Calculated properties

Ni$_6$BP$_2$ in #189 by DFT-r2SCAN (remark: metallic, and in good metals electrons carry most of the heat) → Wiedemann–Franz electronic thermal conductivity at 300 K 62 W m-1 K-1, ratio of bulk modulus to shear modulus 2.46, compressional wave velocity 6.78 km/s, shear sound velocity 3.48 km/s, average sound speed v$_{avg}$ 3.90 km/s, Θ$_D$ 539 K, κ$_{ph}$,min 1.6 W m-1 K-1
Cu3Bi in Pm-3m by DFT-r2SCAN → electronic density of states at the Fermi level N(E$_F$) 0.28 per eV per atom
ZrRuRhGa in F-43m by DFT-r2SCAN → elastic stiffness constant C$_{11}$ 337 GPa, elastic stiffness constant C$_{12}$ 141 GPa, elastic stiffness constant C$_{44}$ 98.3 GPa
BaLa3S4 in P63/mmc by r²SCAN+rVV10 → elastic stiffness constant C$_{11}$ 112 GPa, elastic stiffness constant C$_{12}$ 51.0 GPa, elastic stiffness constant C$_{13}$ 57.2 GPa, elastic stiffness constant C$_{33}$ 116 GPa, elastic stiffness constant C$_{44}$ 56.1 GPa